DFT results

Task: estimate the HSE06 result for the tetragonal Zn4Pt5Sc(110) surface in No. 123 (8.2 Å thin film).
Answer: E_vac − EF 4.3 eV

Q: What does PBEsol give for the rhombohedral Ni2PtSi4(11-20) surface in No. 166 (3.7 Å thin film)?
A: The E_vac − EF is 5.1 eV.

Task: estimate the HSE06 result for the tetragonal Ni2WTi3(110) surface in No. 123 (4.4 Å thin film).
Answer: E_vac − EF 4.2 eV

Task: estimate the r2SCAN result for a slab model of the (110) surface of PdCoLaP2 (film thickness ca. 8 Å, Miller indices {100} in the underlying tetragonal lattice, Ni substitution at the outermost Co positions).
Answer: E_vac − EF 4.0 eV